{"formula": "cubic magnesium cadmium telluride Mg3CdTe4", "sg": "P-43m", "case": "substitutional tin on the tellurium site (SnTe), an ordered alloy", "xc": "r²SCAN+rVV10 with HSE06 band edges", "remark": "a further charge may be stable", "maximum stable charge state [e]": 4}